formula; case; theory; remark; result
InGaZnO4 quenched into the amorphous state at 3 K ps⁻¹; "In atom (with a share of the trapped electrons; neighbours O at 2.20, 2.22 and 2.24 Å; nearest metal Zn at 2.96 Å; 3.88 Å from the defect) at interstitial H (charge -1; as a hydroxyl; nearest metals Zn at 2.3 Å, Ga at 2.3 Å, In at 2.5 Å, Ga at 2.8 Å and In at 2.8 Å)"; LAK ΔSCF on r²SCAN geometries; "not checked against measurements; a learned potential made the glass; it may ionize in a larger cell; metals trap two of the electrons, and in HSE06 such forms are almost never as stable as charge +1; without the cell's charged background, about 0.2 eV higher per unit of positive charge"; In 3d core-level binding energy shift relative to the In average in the defect-free film -0.51 eV
amorphous oxide with a metal composition of In:Ga:Zn = 2:1:1; "In atom (neighbours O at 2.05, 2.07, 2.15, 2.21 and 2.33 Å; nearest metal In at 3.16 Å; 2.75 Å from the defect) at interstitial H (charge +1; as a hydroxyl; nearest metals Ga at 2.5 Å, Zn at 2.6 Å, In at 2.7 Å, Zn at 2.8 Å and In at 3.0 Å)"; LAK ΔSCF on r²SCAN geometries; "not checked against measurements; a learned potential made the glass; includes a lasting rearrangement of the glass; without the cell's charged background, about 0.2 eV higher per unit of positive charge"; In 3d core-level binding energy shift relative to the In average in the defect-free film 0.36 eV
bixbyite In2O3; vacancy-vacancy pair (V_{In}–V_{O}), charge -1, on the In site with 6 O at 2.13 to 2.23 Å, atom: In with 6 O at 2.07 to 2.28 Å, 3.3 Å from the defect; HSE06 ΔSCF on r²SCAN geometries; such values missed their lab check, which had only other elements; "In 3d core-level shift relative to the same site in the perfect crystal -0.84 eV; In 3d BE shift referenced to the mean over In sites in the pristine host -0.88 eV"
amorphous oxide with a metal composition of In:Ga:Zn = 5:1:3; "In atom (with a share of the trapped electrons; neighbours O at 2.15, 2.16, 2.35 and 2.35 Å; nearest metal Zn at 2.96 Å; 1.63 Å from the defect) at an O vacancy holding one H (charge -1; as H on metal; the missing O was bonded to 1 Ga and 2 Zn; nearest metals In at 1.6 Å, In at 1.8 Å, Zn at 1.9 Å, Zn at 3.5 Å and In at 3.6 Å)"; LAK ΔSCF on r²SCAN geometries; "not checked against measurements; a learned potential made the glass; it may ionize in a larger cell; metals trap two of the electrons, and in HSE06 such forms are almost never as stable as charge +1; without the cell's charged background, about 0.2 eV higher per unit of positive charge"; In 3d core-level binding energy shift relative to the In average in the defect-free film -0.41 eV